We ran G0W0@ωB97X-D3(BJ)//ωB97X-D3(BJ) on gaseous InH3 (name: indium trihydride) (remark: not checked against measurements) and found that its negative of the energy of occupied level 2 relative to vacuum, counted from the highest, degenerate levels grouped is 14.7 eV and its negative of the energy of occupied level 3 relative to vacuum, counted from the highest, degenerate levels grouped is 24.8 eV.
When gaseous In(CH2Ph)Cl2 (name: (benzyl)dichloroindium) is calculated with G0W0@ωB97X-D3(BJ)//ωB97X-D3(BJ) (remark: not checked against measurements), the negative of the energy of occupied level 2 relative to vacuum, counted from the highest, degenerate levels grouped is 9.6 eV, the negative of the energy of occupied level 3 relative to vacuum, counted from the highest, degenerate levels grouped is 11.1 eV, the negative of the energy of occupied level 4 relative to vacuum, counted from the highest, degenerate levels grouped is 11.3 eV, the negative of the energy of occupied level 5 relative to vacuum, counted from the highest, degenerate levels grouped is 11.7 eV, the negative of the energy of occupied level 6 relative to vacuum, counted from the highest, degenerate levels grouped is 11.9 eV and the negative of the energy of occupied level 7 relative to vacuum, counted from the highest, degenerate levels grouped is 12.2 eV.